DFT results

With rev-vdW-DF2 with spin-orbit coupling, we obtain for a 5-layer stack of WSe2 in AbA BcB CaC BcB CaC stacking (stacking written from the bottom layer up, anion sites capitalized) (remark: not checked against measurements) an atom-averaged electrostatic potential of layer 2 minus that of layer 1 (counting from the bottom) of -42.4 mV, an atom-averaged electrostatic potential of layer 3 minus that of layer 2 (counting from the bottom) of -50.8 mV, an atom-averaged electrostatic potential of layer 4 minus that of layer 3 (counting from the bottom) of 49.0 mV and an atom-averaged electrostatic potential of layer 5 minus that of layer 4 (counting from the bottom) of -59.6 mV.
With HSE06 on r²SCAN+rVV10 geometries, we obtain for an AbA BcB AbA BaB stacked WS$_2$ homostructure of 4 layers (stacking written from the bottom layer up, anion sites capitalized) (remark: not checked against measurements) an atom-averaged electrostatic potential of layer 2 minus that of layer 1 (counting from the bottom) of -41.6 mV, an atom-averaged electrostatic potential of layer 3 minus that of layer 2 (counting from the bottom) of 48.5 mV and an atom-averaged electrostatic potential of layer 4 minus that of layer 3 (counting from the bottom) of -6.2 mV.